{"formula": "rhombohedral Hf2GaC", "sg": "R-3m", "case": "+0.75% strain applied along the [11-20] axis", "xc": "HSE06 hybrid DFT", "calculated band gap [eV]": 0.0}